According to RPBE, Nb (bcc) sigma-5 (210)[001] symmetric tilt boundary containing C (solute coverage of one atom per 0.98 nm²) (remark: the same calculation in r2SCAN missed its lab check) has a min E_seg vs. interstitial solute in bulk Nb (E_seg < 0: segregation favored) of -0.76 eV.